CsCl-type FeCo by LDA (remark: doubtful: it includes the strain energy of another functional's geometry) -> enthalpy of formation 0.02 eV atom⁻¹
MoAs (I41md) by rev-vdW-DF2 -> density of states within about 0.2 eV of the Fermi energy 0.739 states/eV per atom, mean Fermi velocity ⟨v_F⟩ 3.319 10⁵ m/s